Simulation summary

| compound | space group | system | theory | work function φ [eV] |
|---|---|---|---|---|
| MnGaGe (manganese gallium germanide) | P4/nmm, tetragonal | (001) face | r²SCAN | 4.78 |